Task: estimate the GW (G0W0@PBE) result for rock-salt CaSe in Fm-3m (+2.25% shear strain between [001] and [110]).
Answer: calculated VBM–CBM gap 3.53 eV
In the lab, unstrained CaSe (NaCl structure, Fm-3m) shows a band gap of 3.85 eV (2 K, indirect, X-Gamma).

Q: What does r2SCAN meta-GGA give for In6P2As3Sb in P3m1 (+1% biaxial strain in the (0001) plane)?
A: The density of states within about 0.4 eV of the Fermi energy is 0.423 states/eV per atom, the energy difference ΔE with respect to the unstrained lattice is 1.453 meV/atom and the average in-plane normal stress (+ tensile, − compressive) is 1.029 GPa.

Q: What does MACE-MPA-0+D3(BJ) (machine-learned potential) give for anatase-type SnO2 in I41/amd?
A: The E_form is -1.83 eV per atom.
In the lab, SnO2 (P42/mnm) shows a formation enthalpy of -579 kJ/mol (298 K).

Q: What does DFT (PBE) give for PtRu2GaAl2 in Cmmm?
A: The N(E_F) is 0.220 states/eV per atom.

Q: What does r2SCAN meta-GGA give for CuCaGeSe3 in P-6?
A: The volume is 23.5 Å³ per atom.

Task: estimate the LDA (VWN) result for VMgPCl in P4/mmm (-2.25% equibiaxial strain in (001)).
Answer: calculated VBM–CBM gap 0.00 eV

Q: What does DFT (PBE) give for TiTaSr2O6 in Fm-3m?
A: The volume is 12.9 Å³ per atom.

Q: What does DFT (PBE) give for fluorite-type NiSi2 (+0.75% equibiaxial strain in (001))?
A: The calculated VBM–CBM gap is 0.00 eV.

Q: What does r2SCAN meta-GGA give for Na4SbCoO5 in Cmcm?
A: The magnetic moment per atom is 0.35 μB/atom.

Q: What does BLYP give for Ta2CN in P-6m2?
A: The density of states within about 0.2 eV of the Fermi energy is 0.538 states/eV per atom and the mean Fermi speed is 3.778 10⁵ m/s.

Task: estimate the DFT (PBEsol) result for fluorite-type CoSi2 (-0.75% equibiaxial strain in (110)).
Answer: min. optical phonon freq. at Γ (imag. as negative) 340.9 cm^-1

Q: What does DFT (PBE) give for IrMgP2 in R3m (under 2 GPa pressure)?
A: The change in cell volume is -2.187 %.

Task: estimate the SCAN result for AlFe2BiO6 in R3 (-2.4% equibiaxial strain in (0001)).
Answer: harmonic average of the effective mass of holes over crystal directions 1.495 m_e and largest local magnetic moment (spin contribution) 3.962 μB

Task: estimate the MACE-MPA-0 (machine-learned potential) result for Pb3HfSn2O9 in Cmmm.
Answer: min. optical phonon freq. at Γ (imag. as negative) -127.0 cm^-1

Q: What does SevenNet-0 (machine-learned potential) give for Sn3ZrS7Te in R3m (remark: without LO-TO splitting)?
A: The highest-frequency Γ mode without LO–TO splitting is 297 cm^-1.

Task: estimate the DFT (PBE) result for MgCu2O3 in P3m1.
Answer: largest local magnetic moment (spin contribution) 0.264 μB
When MgCu2O3 (Pmmn) is measured, the ordered moment is 0.32 μB (for Cu, very low temperature).